r2SCAN gives an O vacancy with added F near the interface of SiO2 on the polar faces of 4H-SiC (2.6 Å into the amorphous SiO2 from interface 1, the Si face (0001) of 4H-SiC against SiO2) (remark: one site in one model; the passivant doesn't stay bonded at the defect; not checked against measurements) a binding energy (positive if bound) relative to interstitial F 3.2 Å into the amorphous SiO2 (Fermi level at the CBM of 4H-SiC) of 2.01 eV.
r2SCAN gives an O atom (bonded to 4 In; 3.13 Å from the defect) at an O vacancy holding one H (charge -1; as H on metal; the missing O was bonded to 1 In, 1 Ga and 1 Zn; nearest metals Zn at 1.5 Å, Ga at 1.8 Å, In at 2.0 Å, Ga at 2.7 Å and Zn at 3.5 Å) in amorphous InGaZnO_x (In/Ga/Zn molar ratio 2/1/1) (remark: such values missed their lab check; a learned potential made the glass; the structure isn't a minimum in HSE06; it may ionize in a larger cell; metals trap two of the electrons, and in HSE06 such forms are almost never as stable as charge +1) a C_Q(¹⁷O) of 2.59 MHz and an asymmetry η_Q of the quadrupole coupling tensor of 0.33.
DD-r2SCAN predicts that Se on O's site in monoclinic ZrO2 (space group P21/c) (on the O site with 3 Zr neighbours at a mean 2.09 Å, net spin 0 μB at charge +2 and 1 μB at charge +1, in a metastable form at charge +2) (remark: it has rearranged away from the named sites; one charge is never the lowest (negative U); the host also self-traps holes; such values missed their lab check) has a classical (Franck-Condon) emission energy for radiative hole capture at charge +1 of 0.93 eV and a vertical optical ionization energy, hole to the valence band, initial charge state +2 of 4.99 eV.
ωB97M-V/SMD//B3LYP-D4 predicts that the fourth transition state in the aqueous cleavage of the Hf-O bond of Hf(OH)3-OHf(OH)3 (a cluster model of HfO2) by H3PO4 (1 further explicit water, etchant at 1 mol/L, a path on which the metal first binds the new group; at this point: Hf-O breaks) has a Wiberg bond order (WBO) of the hafnium–oxygen bond to the leaving group of 0.07, a charge of the central Hf in Knizia's intrinsic atomic orbital scheme of 1.82 e and an IAO charge on the leaving O of -0.82 e.
r2SCAN+rVV10 predicts that the band of the O-H stretch of hydrogen-bonded OH bonded to Hf and Si (one mode per cell) at the reacting site before the step O-HfI3* + H2O → O-HfI2(OH)* + HI (earlier: HfI4 binds at O-H and loses I as HI) on α-cristobalite SiO2(101) surface with 4.9 single silanol groups per nm² (computational cell 1.6 nm² in area) (remark: not checked against measurements) has an IR intensity per cell from the dynamic dipole normal to the surface of 0.8 km/mol.
HISS + one-dimensional multiphonon theory with HSE06 coupling gives P on O's site in wurtzite ZnO (space group P63mc) (net spin 1 μB at charge +6 and 0 μB at charge +5) (remark: it has rearranged away from the named sites; the same atoms are lower as another defect; an unsure charge correction; from an extrapolated curve; other routes probably dominate; such values missed their lab check badly, and real capture can be far faster) an electron-capture cross section of the +6 charge state at 300 K, direct multiphonon process of 7.9e-24 cm².
r2SCAN + T-matrix and Boltzmann transport predicts that Ta incorporated on the Al sublattice (Ta_Al) in cubic aluminium antimonide (neutral charge state, spin magnetic moment 2 μ_B) (remark: this method missed its lab check; leaves out scattering by the defect's spin or reorientation) has a defect concentration giving Δκ_L/κ_L,0 = −10% at 300 K of 3.3e+18 cm^-3 and a defect concentration giving Δκ_L/κ_L,0 = −50% at 300 K of 4.8e+19 cm^-3.
PBEsol predicts that polar orthorhombic ZrO2 (space group Pca2_1) with 3.12% of the cations replaced by Ga and 3.12% by V (zero stress, single Zr30GaVO64 SQS, homogeneous polarization switching via the tetragonal phase) (remark: not checked against measurements) has a polarization switching barrier of 20.1 meV per formula unit, a ΔE(reversed − initial), same dopant site occupancy of 2.7 meV per formula unit and a c-axis spontaneous polarization, half the polarization change on switching of 47.6 μC cm⁻².
r2SCAN+rVV10//rev-vdW-DF2 gives the reaction CH3C(CH3)CH3* → CH3C(CH2)CH3* + H* on Si-terminated tetragonal WSi2(112) precovered with 14.5 Si per nm² (1.24 nm² cell) (remark: the same calculation in rev-vdW-DF2 missed its lab check on clean surfaces' barriers; the surface itself rearranges; an adsorbed state may be short-lived; the layer rearranges into a lower form than its reference; the search may have missed a lower arrangement of the layer) a reverse reaction barrier with respect to separately adsorbed products of 2.48 eV.
r2SCAN on r2SCAN+rVV10 geometries gives a surface Pt atom (bonded to 9 Pt, and to N of the adsorbate; 0.1 Å above the adsorbate-free surface's top heavy atom) beside intact adsorbed NH3 on clean Pt(111) (0.94 nm⁻² coverage) a Q_Bader of Pt (ground state) of 0.13 e and a Bader charge on Pt in the core-hole state, including the charge of the hole of 0.14 e.
r2SCAN+rVV10 predicts that ZnS:Cd (50 cat%), layered hexagonal structure with the layers fixed flat (zero external stress, random alloy modelled by one Zn24Cd24S48 SQS) (remark: the same calculation in HSE06 missed its lab check) has a computed bandgap (counting any defect levels) of 1.75 eV.
r2SCAN ΔSCF predicts that an In atom (neighbours O at 2.03, 2.09, 2.12 and 2.39 Å; H at 1.80 Å; nearest metal Zn at 3.25 Å; 1.8 Å from the defect) at an O vacancy holding two H (charge 0; as two H on metals; the missing O was bonded to 2 In, 1 Ga and 1 Zn; nearest metals Zn at 2.1 Å, Ga at 2.1 Å, In at 2.2 Å, In at 2.3 Å and In at 3.4 Å) in amorphous In-Ga-Zn oxide (In:Ga:Zn = 5:1:3) (remark: not checked against measurements; a learned potential made the glass) has an In 3d core-level binding energy shift relative to the In average in the defect-free film of -0.38 eV.